DFT results

1. RhPt3Pd2 (P4/mmm): MACE-MPA-0 (machine-learned potential) shear modulus (Hill average) 71.81 GPa, Young's modulus (Hill average) 194.1 GPa, elastic constant C11 349.4 GPa, elastic constant C12 126.5 GPa, elastic constant C13 183.7 GPa, elastic constant C33 273.4 GPa